First-principles data

r2SCAN+rVV10 predicts that Hg$_{24}$Zn$_{7}$RhSe$_{32}$ (I$\bar{4}$2m, #121) has a formation energy of -0.34 eV per atom.
r2SCAN predicts that Ba$_{4}$GaO (P2$_{1}$/m, #11) has a volume of 41.2 Å³ per atom.
r2SCAN predicts that the (10$\bar{1}$4) Ru$_{2}$Ir$_{5}$ surface (R$\bar{3}$m, #166) has a surface energy of 2.79 J/m².
r2SCAN gives the (10$\bar{1}$1) Ca$_{2}$Pd$_{3}$Ge surface (R$\bar{3}$m, #166) an adsorption energy of whole N2 in r2SCAN of -0.81 eV.
r2SCAN+rVV10 predicts that Y$_{3}$C$_{2}$ (P$\bar{3}$m1, #164) has an elongation of the equilibrium shape of 1, a flatness of the equilibrium shape of 1.986, a mean surface energy of the equilibrium shape of 1.03 J/m² and a formation energy of a 5 nm particle of -0.241 eV per atom.
r2SCAN predicts that Zn2AuAlS4 (I-42m) has a formation energy of -0.85 eV per atom.
r2SCAN, with faces that a learned potential relaxed and DFT didn't gives V2AlB6 (P6/mmm) a formation energy of a 5 nm particle, from slabs that a learned potential relaxed and DFT didn't of -0.351 eV per atom.
the study of a defect (r2SCAN, against HSE06's band edges, with one trapped carrier's self-interaction removed) gives K on Sr's site in Sr2Sc2O5 (C2/m) a defect's formation energy in mid-gap, under the growth that favours it of -0.41 eV.
r2SCAN predicts that Sr$_{4}$PdCu$_{3}$ (Pmm2, #25) has a volume of 28.1 Å³ per atom.
r2SCAN+rVV10 gives the (10$\bar{1}$7) LuBi(BO$_{3}$)$_{2}$ surface (R$\bar{3}$, #148) (remark: perhaps lowered by a distortion) a surface energy of 0.83 J/m².
r2SCAN gives KNbB$_{2}$O$_{6}$ (Pmn2$_{1}$, #31) a depth of the self-trapped hole's level of 2.67 eV and a hole self-trapping energy of 0.954 eV.
r2SCAN+rVV10 predicts that RuGa$_{15}$Si$_{8}$Te$_{8}$ (C2, #5) has a formation energy of -0.13 eV per atom.
r2SCAN+U predicts that CaY$_{8}$Ni$_{3}$F$_{32}$ (C2/m, #12) has a density of 4.30 g/cm³ and an energy above competing phases of 67 meV/atom.
r2SCAN predicts that Ag$_{8}$Cd$_{15}$Al$_{8}$RhO$_{32}$ (I$\bar{4}$, #82) has a volume of 14.3 Å³ per atom.
r2SCAN+rVV10 predicts that Ag$_{3}$InF$_{7}$ (C2/c, #15) has a density of 5.77 g/cm³, an energy above competing phases of 65 meV/atom and a cohesive energy of 3.45 eV/atom.
r2SCAN predicts that ScMg$_{3}$ (Fm$\bar{3}$m, #225) has a formation energy of -0.03 eV per atom.
r2SCAN+U+rVV10 gives Cr3(PO4)2 (P21/c) a volume of 11.6 Å³ per atom.
the study of doping limits (r2SCAN, against HSE06's band edges) predicts that wurtsalt ZnZrN2 (P3m1) has a n-type doping limit below the conduction-band bottom of 1.01 eV, a p-type doping limit above the valence-band top of 1.18 eV and a higher doping limit of 1.18 eV.
r2SCAN gives DyIr2Si2 (P4/nmm) a volume of 16.5 Å³ per atom.
r2SCAN+rVV10 predicts that Sr$_{2}$LaGa$_{11}$O$_{20}$ (Cm, #8) has a density-of-states mass of the electrons of 0.34 mₑ, a density-of-states mass of the holes of 8.48 mₑ, an electrons' least distance to the next band, among the states near their edge of 1.64 eV, an electron mass in the lightest direction of 0.34 mₑ, an electron mass in the heaviest direction of 0.37 mₑ and a distance from the electrons' edge to the other spin's of 0.00 eV.
r2SCAN gives the (110) garnet Li$_{3}$Nd$_{3}$W$_{2}$O$_{12}$ surface a surface energy of 1.04 J/m².
optB88-vdW predicts that ordered HfSe$_{1.5}$S$_{1.5}$ (Pm, #6) has an exfoliation energy of 22.3 meV/Å².
HSE06 gives Ba2MgTe3 (Pnma) a theoretical band gap of 2.24 eV.
r2SCAN predicts that ZrCoGe (Pnma, #62) has a net magnetic moment of 0.00 μB per atom.